Crystal, Symmetry, System, Functional, Remark, Result
Nb2Cu3Al(10-10) surface, "P6_3/mmc, #194", d_slab = 12.8 Å, HSE06, -, N(E) within ~0.2 eV of E_F 0.527 states/eV per atom; maximum site-projected spin moment 0.739 μB
Au, Im-3m, "Zr substituting for Au, 1 in 32", HSE06, doubtful: it includes the strain energy of another functional's geometry, substitution energy E_sub -1.75 eV
Hf4TiC5, I4/m, "(100) surface, 3.6 Å film", HSE06, doubtful, N(E) within ~0.2 eV of E_F 0.066 states/eV per atom
Li2BaMg2Si2, "R-3m, #166", -, BLYP, doubtful: it includes the strain energy of another functional's geometry, formation enthalpy -0.39 eV per atom
Sc3Ga4AlAs8, "Pm, #6", -, LDA, doubtful: it includes the strain energy of another functional's geometry, formation enthalpy -0.45 eV per atom
CaPdPtGe2, I-4m2, -, r2SCAN+rVV10, -, N(E) within ~0.4 eV of E_F 0.477 states/eV per atom
Hf2Nb2Zn(110) surface, "I4/mmm, #139", d_slab = 7.0 Å, HSE06, -, work function 4.40 eV
TiMo3, -, "(010) film, about 9 Å thick ({110} on the underlying cubic axes)", PBEsol, -, a-axis lattice constant 3.133 Å; unit-cell edge length b 8.869 Å; average nearest-neighbor distance 2.630 Å; out-of-plane distance between the outermost atoms 6.553 Å
ordered Sn0.1Si0.9, "Cm, #8", "Al incorporated on the Si sublattice (site 4 of 5), 1/45 substitution", PBEsol, doubtful, substitution energy E_sub 0.60 eV
LaPtGeSi, P21/m, "Al substituting for Ge, 1 in 8", r2SCAN, -, substitution energy E_sub 0.21 eV
AcFBrI, -, "Cl incorporated on the F sublattice in a sheet, 1/9 substitution", HISS, -, electron affinity (EA) 2.73 eV
VMoRu, "P4/nmm, #129", -, HSEsol, -, N(E) within ~0.2 eV of E_F 0.477 states/eV per atom
Sc4SnBiN2, "P-6m2, #187", "neutral Sc-on-Bi antisite, calculated in a cell of 32 atoms", HSEsol, -, N(E) within ~0.4 eV of E_F 0.384 states/eV per atom
hexagonal tantalum diboride, -, "Ag incorporated on the Ta sublattice, 1/24 substitution", vdW-DF3-opt2, doubtful: it includes the strain energy of another functional's geometry, substitution energy E_sub 4.01 eV
Fe2CoPt, "I-4m2, #119", -, HISS, "doubtful: the cells may be in different spin or electronic states, so their differences needn't come from the stated change", N(E) within ~0.2 eV of E_F 0.291 states/eV per atom; DOS spin polarization near E_F -40.70 %; maximum site-projected spin moment 3.436 μB
TiNb2Si2, "P4/mbm, #127", "In incorporated on the Si sublattice, 1/12 substitution", PET-OMat-S (machine-learned potential), -, substitution energy E_sub 2.55 eV